Simulation summary

With PET-OMat-S (machine-learned potential), we obtain for Ta₂Mn₂NbNi (space group #12) a formation energy referenced to the R3̄m phases of Ta₂Nb₃Ni and Ta₂Mn₃Ni of 23.05 meV atom⁻¹.